Computed values

α-cristobalite SiO<sub>2</sub>(101) surface with 4.9 single silanol groups/nm², reaction O-SiMe2Cl* + H2O → O-SiMe2(OH)* + HCl (co-reactant's ligand exchange; following O-H* + SiMe2Cl2 → O-SiMe2Cl* + HCl; the grafted Si is bonded to one O of the surface), computational cell spanning 1.63 nm^2 by transition-state theory on rev-vdW-DF2//r2SCAN+rVV10 (remark: r2SCAN+rVV10 missed its lab check on barriers; a higher saddle may lie on the way) -> log10 of the rate constant of crossing the barrier in s⁻¹ (from the adsorbed state, 300 °C) 1.9, log10 of the rate constant of crossing the barrier in s⁻¹ (from the adsorbed state, 400 °C) 3.2
otherwise H-terminated Si(001)-(2×1) with rebonded SB steps, reaction SiH2CH3* + H* → SiH2* + CH4(g) (elimination from an adsorbed fragment; the group's CH3 leaves with the other site's H) at two neighbouring rebonded atoms at a step's foot (Si-SiH2CH3 and Si-H), 4.73 nm² simulation cell by transition-state theory on HSE06-D3(BJ)//r2SCAN+rVV10 with a ωB97M-V cluster correction (remark: not checked against measurements) -> log10 of the rate constant of crossing the barrier in s⁻¹ (from the start of the path, 400 °C) -10.2, log10 of the rate constant of crossing the barrier in s⁻¹ (from the start of the path, 600 °C) -4.9, log10 of the rate constant of crossing the barrier in s⁻¹ (from the start of the path, 800 °C) -1.5, log10 of the rate constant of crossing the barrier in s⁻¹ (from the start of the path, 1000 °C) 0.8
amorphous Si<sub>3</sub>N<sub>4</sub> slab bearing 4.3 NH<sub>2</sub> and 4.3 NH per square nanometer of surface, etch step (*N)2(*NH)Si(NH2) + HF(g) + HF(g) → (*N)(*NH)SiF(NH2) + *NH + HF(g) (HF breaking the Si-N back bond (to *N), with a second HF as the proton's relay), Si site, reactant r(Si-N) = 1.71, 1.71, 1.81, 1.85 Å, rupture of the 1.81 Å bond, A<sub>cell</sub> = 1.16 nm² by transition-state theory on rev-vdW-DF2//r2SCAN+rVV10 (remark: r2SCAN+rVV10 missed its lab check on barriers; a higher saddle may lie on the way; a proton is already shared or passed in the adsorbed state; its edge-sharing tetrahedra may be unusually reactive; one patch of a glass that a learned potential made; one site of one small amorphous model; the surface is metastable, as it has a lower form) -> log10 of the rate constant of crossing the barrier in s⁻¹ (from the adsorbed state, 25 °C) -16.5, log10 of the rate constant of crossing the barrier in s⁻¹ (from the adsorbed state, 250 °C) -4.0, log10 of the rate constant of crossing the barrier in s⁻¹ (from the adsorbed state, 600 °C) 2.6
otherwise clean Ge(001)-2×1, reaction GeCl3* → GeCl2* + Cl* (decomposition of an adsorbed fragment; the group's Cl moves to a surface Ge atom that is two bonds from its site, and its Ge atom bonds to a surface Ge atom that is two bonds from its site) at the two atoms of one dimer (Ge-GeCl3 and Ge-Cl), 2.56 nm² cell by transition-state theory on HSE06-D3(BJ)//r2SCAN+rVV10 (remark: r2SCAN+rVV10 missed its lab check on barriers; a higher saddle may lie on the way; a state with two lone dangling bonds may have a lower, spin-polarized form; other bonds change too) -> log10 of the rate constant of crossing the barrier in s⁻¹ (300 °C) 4.2, log10 of the rate constant of crossing the barrier in s⁻¹ (400 °C) 5.6, log10 of the rate constant of crossing the barrier in s⁻¹ (500 °C) 6.6
otherwise clean Si<sub>0.5</sub>Ge<sub>0.5</sub>(001)-2×1 with its in-plane lattice constant fixed to that of Si (strain −2.0%), reaction SnH3* → SnH2* + H* (decomposition of an adsorbed fragment; the group's H moves to a surface Si atom that is three or more bonds from its site, and its Sn atom bonds to a surface Si atom that is two bonds from its site) at the two atoms of one dimer (Si-SnH3 and Si-H), 2.36 nm² simulation cell by transition-state theory on RPBE//r2SCAN+rVV10 (remark: r2SCAN+rVV10 missed its lab check on barriers; a state with two lone dangling bonds may have a lower, spin-polarized form; one random arrangement of the alloy) -> log10 of the rate constant of crossing the barrier in s⁻¹ (400 °C) 9.2, log10 of the rate constant of crossing the barrier in s⁻¹ (600 °C) 9.9, log10 of the rate constant of crossing the barrier in s⁻¹ (800 °C) 10.4, log10 of the rate constant of crossing the barrier in s⁻¹ (1000 °C) 10.7